Calculated properties

Formula	Symmetry	System	Theory	Result
CaInVF6	P312, No. 149	neutral neon interstitial defect, 27-atom host supercell	PBEsol+DMFT	maximum long-time d-shell magnetic moment in the paramagnetic phase 1.964 μ_B; highest instantaneous on-site magnetic moment of the d electrons 2.084 μ_B
Hf4Cr2CN5	P-3m1, No. 164	neutral vacant nitrogen site (next to 6 Cr), 48-atom host supercell	PBEsol+DMFT	maximum long-time d-shell magnetic moment in the paramagnetic phase 2.287 μ_B; highest instantaneous on-site magnetic moment of the d electrons 2.679 μ_B
RbGeVCl6	P312, No. 149	neutral chlorine self-interstitial, 27-atom host supercell	PBEsol+DMFT	maximum long-time d-shell magnetic moment in the paramagnetic phase 1.835 μ_B; highest instantaneous on-site magnetic moment of the d electrons 2.159 μ_B
ScTiCo2(110)	P4/mmm, No. 123	film 6.3 angstroms in thickness	PBEsol+DMFT	maximum long-time d-shell magnetic moment in the paramagnetic phase 0.254 μ_B; highest instantaneous on-site magnetic moment of the d electrons 1.643 μ_B; effective mass enhancement 1.372